First-principles data

A neutral N vacancy in CaCuN (space group P42/mmc) was studied in r2SCAN meta-GGA, where its total magnetic moment change ΔM upon vacancy formation equals 0.65 μB.